compound, symmetry, case, method, result
cubic SrAu₄Sn intermetallic, F-43m, lattice fixed to that of CaAu₄Sn, r2SCAN, average nearest-neighbor distance 2.958 angstrom; Sr-site bond length averaged over the 16 nearest neighbours 3.319 angstrom
monoclinic Y₂FeMoCSi₂, Cm, -, PET-OMat-S (machine-learned potential), formation enthalpy -0.62 eV/atom
tetragonal Pt₂CuAl₄ intermetallic, I4/mmm, lattice fixed to that of Co₂CuAl₄, PET-OMat-S (machine-learned potential), polycrystalline shear modulus in the Voigt-Reuss-Hill approximation 67.65 GPa; polycrystalline Young's modulus (Hill) 182.8 GPa; elastic stiffness coefficient c11 284.4 GPa; elastic stiffness coefficient c12 135.0 GPa; elastic stiffness coefficient c13 182.3 GPa; elastic stiffness coefficient c33 277.1 GPa
trigonal Mg₄Sn₂STe₅, P3m1, -, MACE-MPA-0 (machine-learned potential), volume 27.4 Å³ per atom